Simulation summary

According to r2SCAN meta-GGA, monoclinic Ga₂Mg₁₇Se₂₄Zn₅ (Pm) has a cell volume per atom of 25.5 Å3/atom.
At the r2SCAN+D4 level, Ta3Se2 (I4/mmm) shows a cell volume per atom of 19.7 Å3/atom.